Computed values

Ba14Cu2In4N7 (No. 10) was studied in r²SCAN+rVV10, where its number of electrons in occupied 5p states per Ba atom equals 5.9, its occupied Ba 5p band centre relative to EF equals -13.49 eV, its number of electrons in occupied 3d states per Cu atom equals 9.5, its occupied Cu 3d band centre relative to EF equals -3.01 eV, its number of electrons in occupied 5s states per In atom equals 1.4 and its occupied In 5s band centre relative to EF equals -4.99 eV.